Computed values

When the (111) surface of LuMgZn2 [Fm-3m] is calculated with r2SCAN, the surface energy is 1.41 J/m2.

When the GeSbTe(0001) surface [P3m1] is calculated with r2SCAN, the surface energy is 0.08 J/m2.

When the TeSeO$_4$(100) surface [P4$_2$/m] is calculated with r2SCAN+rVV10 (remark: perhaps lowered by a distortion), the surface energy is 0.49 J/m2.

When the La$_5$Pb$_2$Ge$_2$(100) surface [Cmce] is calculated with r2SCAN, the surface energy is 0.78 J/m2.

We ran r2SCAN+rVV10 on the (02-21) surface of Pt2B [R-3m] and found that its surface energy is 1.76 J/m2.

When the SnO(02$\bar{2}$1) surface [R$\bar{3}$] is calculated with r2SCAN, the surface energy is 0.29 J/m2.

We ran r2SCAN+rVV10 on the TlNbSe$_3$(101) surface [Pnma] and found that its surface energy is 0.38 J/m2.

We ran r2SCAN on the (101) surface of MgBeSiO4 [Pnma] and found that its surface energy is 1.15 J/m2.

We ran r2SCAN+rVV10 on the Bi2AlCs2(100) surface [Pnma, orthorhombic] and found that its surface energy is 0.26 J/m2.

We ran r2SCAN on the Ca$_3$As$_2$O$_6$(1$\bar{1}$0) surface [P$\bar{1}$] and found that its surface energy is 0.51 J/m2.

We ran r2SCAN on the WO$_3$(011) surface [P2$_1$/c] and found that its surface energy is 0.47 J/m2.

When the GdAu$_3$O$_6$(20$\bar{1}$) surface [C2/c] is calculated with r2SCAN, the surface energy is 1.24 J/m2.

We ran r2SCAN on the (001) surface of Fe5CoB2 [Amm2] and found that its surface energy is 2.64 J/m2.

We ran r2SCAN on the CoNi$_5$Si$_2$(110) surface [P4/mmm] and found that its surface energy is 2.48 J/m2.

When the (211) surface of CaMnB4 [Pbam] is calculated with r2SCAN, the surface energy is 1.99 J/m2.

When the RhGa$_3$(113) surface [Cmcm] is calculated with r2SCAN, the surface energy is 1.12 J/m2.

We ran r2SCAN on the CaHf$_3$B$_8$(30$\bar{3}$1) surface [P6/mmm] and found that its surface energy is 2.79 J/m2.

When the NaCoPdO$_4$(001) surface [Imma] (spin-unpolarized) is calculated with r2SCAN, the surface energy is 1.45 J/m2.

We ran r2SCAN on the HfTiNb$_4$O$_8$N$_4$(100) surface [P2$_1$] and found that its surface energy is 1.31 J/m2.

We ran r2SCAN on the Li$_2$Hg(22$\bar{4}$3) surface [P6$_2$22] and found that its surface energy is 0.64 J/m2.

When the Cu$_7$Be$_6$(112) surface [I4/mmm] is calculated with r2SCAN, the surface energy is 2.00 J/m2.

When the Sc$_2$VC$_2$(01$\bar{1}$4) surface [P$\bar{3}$m1] is calculated with r2SCAN, the surface energy is 2.16 J/m2.

We ran r2SCAN on the Ba$_9$Pb$_{16}$Zr$_6$Ti$_2$O$_{25}$Se$_2$S$_{14}$(010) surface [Fmm2] and found that its surface energy is 0.22 J/m2.

We ran r2SCAN on the LiBC(0001) surface [P6$_3$/mmc] (remark: may be polar) and found that its surface energy is 2.09 J/m2.

When the KPtSi$_2$P(103) surface [I4mm] is calculated with PBEsol, the surface energy is 0.68 J/m2.

When the Ba$_9$La$_2$Ti$_{12}$O$_{36}$(10$\bar{1}$0) surface [P3m1] is calculated with r2SCAN (remark: may be polar), the surface energy is 1.47 J/m2.

We ran r2SCAN+rVV10 on the Cu$_2$Se(001) surface [P$\bar{1}$] and found that its surface energy is 0.22 J/m2.

When the Cs$_2$(NO$_3$)Cl(001) surface [Pnma] is calculated with r2SCAN+rVV10, the surface energy is 0.22 J/m2.

When the CaPo(10$\bar{1}$0) surface [P6$_3$/mmc] is calculated with r2SCAN, the surface energy is 0.49 J/m2.

We ran r2SCAN on the HfWRe$_2$N$_6$(011) surface [Cmcm] and found that its surface energy is 2.65 J/m2.

We ran r2SCAN on the BiReO$_4$(111) surface [Cmcm] and found that its surface energy is 0.93 J/m2.

We ran r2SCAN+rVV10 on the (21-30) surface of InSnBi [P63/mmc] and found that its surface energy is 0.47 J/m2.